Compound; Space group; Case; Theory; Result
orthorhombic AuRbSe; #63; -; r2SCAN+D3(BJ); frequency of the highest optical mode at Γ in the computed cell 234.2 cm^-1
tetragonal Zn3InMgCa; #139; -; HSE06; frequency of the highest optical mode at Γ in the computed cell 209.2 cm^-1
orthorhombic YZnMgSi2; #47; -; PET-MAD-S 1.6 (machine-learned potential); frequency of the highest optical mode at Γ in the computed cell 469.6 cm^-1
monoclinic KFrBrCl; #10; -; r²SCAN; "frequency of the highest optical mode at Γ in the computed cell 135.6 cm^-1; excess enthalpy over a mechanical mixture of R-3m FrKCl2 and R-3m FrKBr2 8.704 meV/atom"
tetragonal Au4Ni; #87; -; PBEsol; frequency of the highest optical mode at Γ in the computed cell 173.5 cm^-1
tetragonal VRb2F4; #139; biaxial ε_∥ = +1%, (001) plane; HSE06; "frequency of the highest optical mode at Γ in the computed cell 470.2 cm^-1; largest single-site spin moment (m_max) 2.440 Bohr magnetons; elastic strain energy 1.140 meV/atom; mean in-plane stress σ_∥ (positive = tensile) 1.024 GPa"
monoclinic InLuO2F2; #7; -; r²SCAN; "frequency of the highest optical mode at Γ in the computed cell 630.4 cm^-1; excess enthalpy over a mechanical mixture of P21/c InOF and P21/c LuOF 21.22 meV/atom"
trigonal Ag2CuPd3; #164; -; SevenNet-0 (machine-learned potential); "frequency of the highest optical mode at Γ in the computed cell 178.9 cm^-1; excess enthalpy over a mechanical mixture of Pm-3m PdCu and Pm-3m PdAg 41.31 meV/atom"